At the DFT-r2SCAN level, CoFe3Te4 (P2/m) shows a max. atomic moment of 3.17 Bohr magnetons, a saturation magnetisation μ_0M_s of 0.00 T, a modulus of the electron spin polarization P(EF) of 0.00 % and an energy of the lowest non-ferromagnetic order relative to the ferromagnetic state of -52 meV per magnetic atom.
At the DFT-r2SCAN level, Mn7Sn (Amm2, No. 38) shows a max. atomic moment of 3.95 Bohr magnetons, a saturation magnetisation μ_0M_s of 0.39 T, a modulus of the electron spin polarization P(EF) of 1 % and an energy of the lowest non-ferromagnetic order relative to the ferromagnetic state of -119 meV per magnetic atom.
At the DFT-r2SCAN level, BaIn2RuO6 (R3, No. 146) (remark: the magnetic order is undecided) shows a max. atomic moment of 1.20 Bohr magnetons, a saturation magnetisation μ_0M_s of 0.04 T, a modulus of the electron spin polarization P(EF) of 26 % and an energy of the lowest non-ferromagnetic order relative to the ferromagnetic state of -15 meV per magnetic atom.
According to r²SCAN+U, CuMgO2 (I4_1/amd, No. 141) has a max. atomic moment of 0.69 Bohr magnetons, a saturation magnetisation μ_0M_s of 0.00 T and an energy of the lowest non-ferromagnetic order relative to the ferromagnetic state of -4 meV per magnetic atom.
According to DFT-r2SCAN, Ba2FeN (I4/mcm) has a max. atomic moment of 2.33 Bohr magnetons, a saturation magnetisation μ_0M_s of 0.00 T, a modulus of the electron spin polarization P(EF) of 0.00 % and an energy of the lowest non-ferromagnetic order relative to the ferromagnetic state of -301 meV per magnetic atom.
At the r²SCAN+rVV10 level, MoMnSb2 (P3m1, No. 156) shows a max. atomic moment of 4.02 Bohr magnetons and a modulus of the electron spin polarization P(EF) of 1 %.
At the r²SCAN+U level, AlRuVO5 (Cc) shows a max. atomic moment of 0.97 Bohr magnetons, a saturation magnetisation μ_0M_s of 0.00 T and an energy of the lowest non-ferromagnetic order relative to the ferromagnetic state of -34 meV per magnetic atom.
At the DFT-r2SCAN level, Cr5B4 (Immm) shows a max. atomic moment of 1.74 Bohr magnetons, a saturation magnetisation μ_0M_s of 0.06 T and a modulus of the electron spin polarization P(EF) of 13 %.